compound, space group, method, volume per atom [Å³ per atom]
orthorhombic LiPdCu, "Cmmm, No. 65", DFT-r2SCAN, 12.8